{"formula": "B4N3P", "sg": "Cm", "case": "+3.6% shear strain between [010] and [100]", "xc": "DFT-PBEsol", "harmonic average of the effective mass of holes over crystal directions [m₀]": 0.341, "ΔE vs. the undeformed cell [meV per atom]": 6.745, "shearing stress [GPa]": 8.238}
{"formula": "GaAlO3", "sg": "R3m", "xc": "PBE+D3(BJ)", "harmonic average of the effective mass of holes over crystal directions [m₀]": 1.255}
{"formula": "CdZn4S5", "sg": "P3m1", "case": "-2% biaxial strain in the (0001) plane", "xc": "DFT-PBE", "harmonic average of the effective mass of holes over crystal directions [m₀]": 0.628}
{"formula": "phenacite-type germanium nitride", "case": "uniaxial [11̄00] strain of +2.25%, laterally clamped", "xc": "DFT-PBE", "remark": "doubtful", "harmonic average of the effective mass of holes over crystal directions [m₀]": 4.787}
{"formula": "monoclinic aluminum sulfide", "sg": "Cc", "case": "cell parameters taken from Al₂Se₃", "xc": "vdW-DF-cx", "harmonic average of the effective mass of holes over crystal directions [m₀]": 1.871}
{"formula": "LaLuAl2O6", "sg": "R32", "case": "-1.2% biaxial strain in the (0001) plane", "xc": "rSCAN", "remark": "doubtful", "harmonic average of the effective mass of holes over crystal directions [m₀]": 1.728}
{"formula": "tetragonal BaAg₂GeS₄", "sg": "I4̄2m", "case": "+1% biaxial strain parallel to (001)", "xc": "LAK", "harmonic average of the effective mass of holes over crystal directions [m₀]": 0.603, "ΔE vs. the undeformed cell [meV per atom]": 1.212, "direction-averaged in-plane stress σip (positive for tension) [GPa]": 0.769}
{"formula": "rhombohedral La₂GaAlO₆", "sg": "R3̄", "case": "cell parameters taken from In₂GaAlO₆", "xc": "DFT-PBEsol", "harmonic average of the effective mass of holes over crystal directions [m₀]": 1.160}